Simulation summary

compound	symmetry	system	functional	remark	result
2Ha-tantalum diselenide	-	Mg-for-Ta substitution ($\mathrm{Mg_{Ta}}$), on 1 of 8 sublattice sites	rVV10	doubtful: the cell may not be fully relaxed	density of states N(E) averaged over approximately E$_F$ ± 0.4 eV 0.613 states/eV per atom
barium indate	Pmm2, #25	Cd-for-In substitution ($\mathrm{Cd_{In}}$) (6-fold site), 25% Cd doping	WC	doubtful	net spin magnetic moment per cell 0.333 μ_B; max. atomic spin moment m$_s$ 0.064 μ_B